Computed values

We ran DFT (r2SCAN) on ordered HgS0.6Se0.2Te0.2 (space group Imm2) and found that its enthalpy of formation is -0.2 eV per atom.

We ran DFT (r2SCAN) on O6Pb2SnTi (space group P4/mmm) (remark: doubtful: it includes the strain energy of another functional's geometry) and found that its enthalpy of formation is -2.1 eV per atom.

When ordered CuSe0.25Te0.75 (space group P-6m2) is calculated with PET-OMat-S (machine-learned potential), the enthalpy of formation is 0.0 eV per atom.

We ran PET-OMAD-S (machine-learned potential) on ordered Sc0.6In0.4N (space group R-3m) and found that its enthalpy of formation is -1.2 eV per atom.

We ran DFT (LDA) on Fe5Mn3 (space group Cmm2) (remark: doubtful: it includes the strain energy of another functional's geometry) and found that its enthalpy of formation is 0.1 eV per atom.

We ran AM05 on Al2BIn3P6 (space group Cm) and found that its enthalpy of formation is -0.2 eV per atom.

When Ba2Li2Mg2O5 (space group P-3m1) is calculated with revTPSS (remark: doubtful: it includes the strain energy of another functional's geometry), the enthalpy of formation is -2.2 eV per atom.

Experiment gives Fe3Si (Fm-3m) a formation enthalpy of -93.8 kJ/mol (298 K). When gupeiite (triiron silicide) is calculated with MACE-MPA-0 (machine-learned potential), the enthalpy of formation is -0.3 eV per atom.

We ran DFT (PBEsol) on Ge2IrPd7Si6 (space group Pm) (remark: doubtful: it includes the strain energy of another functional's geometry) and found that its enthalpy of formation is -0.6 eV per atom.

When ordered Rb0.5Li0.5NbO3 (space group R3) is calculated with DFT (PBEsol) (remark: doubtful: it includes the strain energy of another functional's geometry), the enthalpy of formation is -2.6 eV per atom.

When FePtNi2 (space group Cmmm) is calculated with PET-OMat-S (machine-learned potential), the enthalpy of formation is -0.1 eV per atom.

When WTiSe4 (space group P-6m2) is calculated with DFT (LDA) (remark: doubtful: it includes the strain energy of another functional's geometry), the enthalpy of formation is -0.8 eV per atom.